First-principles data

AuLiSc (130) surface in Cmcm
functional: r2SCAN+rVV10
work function: 3.76 eV

PbTeTi6 (211) surface in Pm-3
functional: r2SCAN+rVV10
work function: 3.70 eV

AcSb (100) surface in Fm-3m
functional: r2SCAN+rVV10
work function: 3.81 eV

yuanjiangite (AuSn), (10-12) surface
functional: r2SCAN
work function: 4.65 eV

CTc3Th (110) surface in Pm-3m
functional: r2SCAN+rVV10
work function: 3.85 eV

Rh3AlBi2 in P-62m, (20-21) surface
functional: r2SCAN
work function: 4.35 eV

Ca2P3Pt7Sc (116) surface in I-4m2
functional: r2SCAN
work function: 4.38 eV

Co4GaY (131) surface in Cmmm
functional: r2SCAN
work function: 4.08 eV